When cubic Li4NBr in P-43m is calculated with DFT-PBEsol (remark: doubtful: the cell is unstable against strain in DFT), the elastic stiffness constant C11 is 16.16 GPa, the elastic stiffness constant C12 is 22.73 GPa and the elastic stiffness constant C44 is 5.98 GPa. When tetragonal Ni2Ag3Al3 in P4mm is calculated with MACE-MPA-0 (machine-learned potential), the elastic stiffness constant C11 is 98.09 GPa, the elastic stiffness constant C12 is 112.0 GPa, the elastic stiffness constant C13 is 89.31 GPa, the elastic stiffness constant C33 is 183.3 GPa and the elastic stiffness constant C44 is 61.08 GPa. We ran MACE-MPA-0 (machine-learned potential) on InCuO in P4322 and found that its elastic stiffness constant C11 is 59.21 GPa, its elastic stiffness constant C12 is 47.24 GPa, its elastic stiffness constant C13 is 36.16 GPa, its elastic stiffness constant C33 is 55.83 GPa and its elastic stiffness constant C44 is 11.72 GPa. When tetragonal RuWN2 in P4/mmm is calculated with MACE-MPA-0 (machine-learned potential), the elastic stiffness constant C11 is 203.5 GPa, the elastic stiffness constant C12 is 379.8 GPa, the elastic stiffness constant C13 is 283.1 GPa, the elastic stiffness constant C33 is 658.4 GPa and the elastic stiffness constant C44 is -34.61 GPa. When face-centered cubic Nb is calculated with GFN1-xTB (tight binding) (remark: doubtful: the cell is unstable against strain in DFT), the elastic stiffness constant C11 is 24.50 GPa, the elastic stiffness constant C12 is 119.8 GPa and the elastic stiffness constant C44 is -40.76 GPa. When trigonal PtSe2 in P-3m1 (lattice parameters set to SnSe2 values) is calculated with rev-vdW-DF2, the elastic stiffness constant C11 is 104.9 GPa, the elastic stiffness constant C12 is 19.77 GPa, the elastic stiffness constant C13 is -1.34 GPa, the elastic stiffness constant C33 is -4.90 GPa and the elastic stiffness constant C44 is 3.81 GPa. We ran PET-OMAD-S (machine-learned potential) on TaNbCSi in R3m and found that its elastic stiffness constant C11 is 245.4 GPa, its elastic stiffness constant C12 is 139.9 GPa, its elastic stiffness constant C13 is 168.1 GPa, its elastic stiffness constant C33 is 292.7 GPa and its elastic stiffness constant C44 is -22.11 GPa. When rhombohedral SrCdO2 in R-3m (lattice parameters set to SrCaO2 values) is calculated with DFT (LDA), the elastic stiffness constant C11 is 175.8 GPa, the elastic stiffness constant C12 is 94.12 GPa, the elastic stiffness constant C13 is 68.05 GPa, the elastic stiffness constant C33 is 180.2 GPa and the elastic stiffness constant C44 is 32.69 GPa. When trigonal ZrSi5C6 in P3m1 is calculated with GFN1-xTB (tight binding) (remark: doubtful: the cell is unstable against strain in DFT), the elastic stiffness constant C11 is 347.5 GPa, the elastic stiffness constant C12 is 111.1 GPa, the elastic stiffness constant C13 is 81.35 GPa, the elastic stiffness constant C33 is 345.5 GPa and the elastic stiffness constant C44 is -58.54 GPa. When B2NAs in P-6m2 is calculated with GFN1-xTB (tight binding) (remark: doubtful: it relaxed to a cell whose proportions differ from the given one's by over 8%), the elastic stiffness constant C11 is -1185 GPa, the elastic stiffness constant C12 is 1920 GPa, the elastic stiffness constant C13 is 13.20 GPa, the elastic stiffness constant C33 is 43.55 GPa and the elastic stiffness constant C44 is 8.39 GPa. We ran SevenNet-l3i5+D3(BJ) (machine-learned potential) on tetragonal CsNaHI in P4mm and found that its elastic stiffness constant C11 is 27.74 GPa, its elastic stiffness constant C12 is 9.93 GPa, its elastic stiffness constant C13 is 2.99 GPa, its elastic stiffness constant C33 is 27.71 GPa and its elastic stiffness constant C44 is -0.29 GPa. When trigonal Sr2VSnS6 in P-3m1 is calculated with MACE-MPA-0 (machine-learned potential), the elastic stiffness constant C11 is 47.75 GPa, the elastic stiffness constant C12 is 29.84 GPa, the elastic stiffness constant C13 is 16.79 GPa, the elastic stiffness constant C33 is 56.95 GPa and the elastic stiffness constant C44 is -23.20 GPa. When Pt7Ag in Fm-3m is calculated with GFN1-xTB (tight binding), the elastic stiffness constant C11 is 196.0 GPa, the elastic stiffness constant C12 is 180.2 GPa and the elastic stiffness constant C44 is -1.82 GPa. We ran MACE-MPA-0 (machine-learned potential) on rhombohedral GeO in R-3m (lattice parameters set to NiO values) and found that its elastic stiffness constant C11 is -18.42 GPa, its elastic stiffness constant C12 is 171.0 GPa and its elastic stiffness constant C44 is -37.18 GPa. When trigonal HfSi4C3Ge2 in P3m1 is calculated with MACE-MPA-0 (machine-learned potential), the elastic stiffness constant C11 is 216.7 GPa, the elastic stiffness constant C12 is 122.7 GPa, the elastic stiffness constant C13 is 81.92 GPa, the elastic stiffness constant C33 is 257.4 GPa and the elastic stiffness constant C44 is -241.3 GPa. When LiIn in Pm-3m (on the lattice of LiPb) is calculated with CHGNet 0.3.0 (machine-learned potential), the elastic stiffness constant C11 is 2.04 GPa, the elastic stiffness constant C12 is 10.97 GPa and the elastic stiffness constant C44 is 3.54 GPa.